DFT results

cubic SnAu4La (F-43m) / MS0 / theoretical band gap: 0.0 eV
monoclinic FeO2I (C2/m) / PBEsol+DMFT / theoretical band gap: 0.7 eV